| formula | symmetry | case | method | result | expt. |
|---|---|---|---|---|---|
| SrB2O4 | #60 | - | DFT (r2SCAN) | crystal density 3.35 g cm⁻³; decomposition energy (negative if stable) 7 meV/atom; atomisation energy per atom 6.56 eV per atom | - |
| CsScO2 | #129 | - | r2SCAN+rVV10 | crystal density 4.62 g cm⁻³; decomposition energy (negative if stable) 3 meV/atom; atomisation energy per atom 5.63 eV per atom | - |
| Ni3SnN | #221 | - | DFT (r2SCAN) | crystal density 8.87 g cm⁻³; atomisation energy per atom 4.41 eV per atom; DOS at the Fermi level 0.727 per eV per atom | - |
| TiMoAl2Si2 | #22 | - | DFT (r2SCAN) | crystal density 4.81 g cm⁻³; decomposition energy (negative if stable) 121 meV/atom; atomisation energy per atom 4.86 eV per atom; DOS at the Fermi level 0.41 per eV per atom | - |
| Hf3ZnC2Bi | R3m | - | DFT (r2SCAN) | crystal density 11.56 g cm⁻³; atomisation energy per atom 6.09 eV per atom; DOS at the Fermi level 0.361 per eV per atom | - |
| Mg4TaNbN6 | #5 | - | DFT (r2SCAN) | crystal density 6.06 g cm⁻³; decomposition energy (negative if stable) 9 meV/atom; atomisation energy per atom 5.44 eV per atom | - |
| Pd3Te2 | Ibam | no spin | DFT (r2SCAN) | crystal density 9.53 g cm⁻³; atomisation energy per atom 3.71 eV per atom; DOS at the Fermi level 0.59 per eV per atom | Pd3Te2 (Rh3Te2 type, Cmcm): density = 9.87 g/cm³ (X-ray density, X-ray diffraction) |
| PbSb3(N3)12 | #1 | - | r2SCAN+rVV10 | crystal density 3.17 g cm⁻³; decomposition energy (negative if stable) 611 meV/atom; atomisation energy per atom 4.02 eV per atom | - |